rev-vdW-DF2//r2SCAN+rVV10 run on bare ruthenium(0001), reaction Ru(tmm)(CO)3 → Ru(tmm)(CO)2* + CO* (Ru(tmm)(CO)3 = tricarbonyl(trimethylenemethane)ruthenium) at a full inhibitor layer of (tert-butyl)(dimethylamino)dimethylsilane (bound by SiMe2(tBu)(NMe2) → SiC8H20N* + ½ H2; 1.9 per nm²), surface cell area 1.57 nm² (remark: not checked against measurements; the inhibitors move aside, over an unknown barrier; the top may be a constrained point on the way into the layer) finished: transition-state energy (relative to the separated reactants) = 1.09 eV, shift of the transition-state energy by the inhibitor (inhibited less uninhibited surface, each at its best site) = 4.43 eV
transition-state theory on rev-vdW-DF2//r2SCAN+rVV10 run on amorphous SiO₂ surface with an OH density of 4.1 nm⁻², reaction O-[C6H15Si]* + Ru(EtCp)2 → O-Ru(EtCp)* + [C6H15Si]EtCp (Ru(EtCp)2 = bis(ethylcyclopentadienyl)ruthenium) at a full inhibitor layer of (tert-butyl)(dimethylamino)dimethylsilane (bound by SiMe2(tBu)(NMe2) + H* → SiC6H15* + C2H7N; 2.1 per nm²), less one molecule per cell,, 1.45 nm² surface unit cell, gas-phase pressure of 10 Pa (remark: not checked against measurements; from a constrained structure, not a true saddle; one patch of a glass that a learned potential made; the final products' energy is unknown; the slab has a lower form; with estimated vibrations) finished: log10 of the net rate per site in s⁻¹, ignoring competing reactions (150 °C) = -55.2, log10 of the net rate per site in s⁻¹, ignoring competing reactions (250 °C) = -45.3, log10 of the net rate per site in s⁻¹, ignoring competing reactions (350 °C) = -38.5
transition-state theory on rev-vdW-DF2//r2SCAN+rVV10 run on amorphous HfO2 with 6.7 OH per nm², tetrakis(dimethylamido)hafnium adsorbed on a full inhibitor layer of isopropanol (bound by iPrOH + OH* → C3H7O* + H2O; 5.0 per nm²), 1.19 nm² cell, gas at 10 Pa (remark: not checked against measurements; one patch of a glass that a learned potential made; with estimated vibrations) finished: log10 of the equilibrium fractional coverage by the intact molecule, ignoring reactions (250 °C) = -10.0
RPBE//r2SCAN+rVV10 run on bare (100) face of TiN, reaction C12H28NSi* + H2 → SiMe2(nOct)(NMe2) + H* at a full inhibitor layer of (dimethylamino)dimethyl(octyl)silane (bound by SiMe2(nOct)(NMe2) → SiC12H28N* + ½ H2; 1.1 per nm²), surface cell area 1.78 nm² (remark: r2SCAN+rVV10 missed its lab check on layers' densities and losses; the reference surface relaxed to a lower form) finished: reaction energy (from the separated reactants to the adsorbed products) = -0.11 eV, reaction energy (from the separated reactants to the separated products) = -1.41 eV, desorption energy of the gaseous product = -1.30 eV
optB88-vdW//r2SCAN+rVV10 run on bare tungsten(110), reaction Mo(cht)(CO)3 → C10H7MoO3* + H* (by C-H scission; Mo(cht)(CO)3 = tricarbonyl(cycloheptatriene)molybdenum) at a full inhibitor layer of butanal (bound by butanal → C4H7O* + ½ H2; 4.0 per nm²), surface cell area 1.48 nm² (remark: not checked against measurements) finished: transition-state energy (relative to the separated reactants) = 2.07 eV, activation barrier (from the adsorbed state) = 2.78 eV, shift of the transition-state energy by the inhibitor (inhibited less uninhibited surface, each at its best site) = 6.78 eV
rev-vdW-DF2//r2SCAN+rVV10 run on bare copper(111), reaction [C2H3O2]* + HfI4 → I* + [C2H3O2]HfI3* at a full inhibitor layer of acetic acid (bound by AcOH → C2H3O2* + ½ H2; 6.7 per nm²), surface cell area 1.48 nm² (remark: not checked against measurements; the top may be a constrained point on the way into the layer) finished: transition-state energy (relative to the separated reactants) = -0.16 eV